Simulation summary

| crystal | system | theory | remark | net GPC (Ni, 100 °C) [atoms/nm²] | net GPC (Ni, 200 °C) [atoms/nm²] | net GPC (Ni, 300 °C) [atoms/nm²] | net GPC (Ni, 400 °C) [atoms/nm²] |
|---|---|---|---|---|---|---|---|
| thermal atomic layer deposition of Ni on Ni(111) using Ni(CO)4, O2 and H2, pulsed in that order | doses: 10 Pa for 2 s then 100 Pa for 10 s then 100 Pa for 10 s, with 5 s purges | a mean-field microkinetic model on RPBE//rev-vdW-DF2 (worse than guessing on published processes) | this model missed its lab check; the model has no sink for the precursor's carbon, so any that stays limits growth; saturation is unsure, as dense layers rebuild the surface; unlimited, CVD-like growth from an endless supply of gas | 740 | 80000 | 170000 | 160000 |